Computed values

PET-OMAD-S (machine-learned potential) run on ordered CdSe0.25Te0.75 in R-3m finished: formation enthalpy = -0.30 eV/atom